Simulation summary

When a C atom (in C10H14IrO4; bonded to O and 2 C; one of 4 alike) of the adsorbed product of the step Si-H* + Ir(acac)3 → Si-Ir(acac)2* + Hacac on H-terminated Si(100)-(2×1) (one H per dimer atom) (coverage 0.85 per nm²) is calculated with r2SCAN on r2SCAN+rVV10 geometries (remark: the product may have lower forms), the atoms-in-molecules (AIM) charge on C in the ground state is 0.69 e and the spread of initial-state C 1s binding-energy shifts over like sites (maximum minus minimum) is 0.10 eV. When wurtzite AlN with In on 33.3% of the cation sites ((0001) film at -1% biaxial strain, one quasi-random Al32In16N48 cell) is calculated with r2SCAN+rVV10 (remark: the same calculation in HSE06 missed its lab check), the theoretical bandgap (counting any defect levels) is 2.46 eV.